Calculated properties

La2AgCd3 (P-6m2) | DFT-r2SCAN | volume per atom: 26.1 Å³ per atom
orthorhombic Al3N2P (Imm2), +0.8% (001) biaxial strain | PET-OMat-S (machine-learned potential) | volume per atom: 13.4 Å³ per atom
monoclinic ZrTi2SnS8 (P2/m), +1.5% (001) biaxial strain | HSE06+D3(BJ) | theoretical lowest direct bandgap: 1.195 eV
tetragonal Na2HgF5 (P4/mmm) | r²SCAN+SOC | DOS within ~0.2 eV of EF: 0.544 states/eV per atom
tetragonal BaNiZnAs2 (I-4m2) | SevenNet-l3i5 (machine-learned potential) | ΔHf: -0.60 eV atom⁻¹
rhombohedral RbZn2BO3Br2 (R32) | SevenNet-l3i5 (machine-learned potential) | wavenumber of the lowest-lying optical phonon at the Brillouin zone centre (negative if imaginary): 31.71 cm^-1
Mo2STe3 (P-3m1), -3% biaxial strain in the (0001) plane | rVV10 | volume per atom: 23.3 Å³ per atom
monoclinic CsHS (P21/m), in the CsHSe lattice | DFT-r2SCAN (remark: without LO-TO splitting) | highest-frequency Γ mode without LO–TO splitting: 2659 cm^-1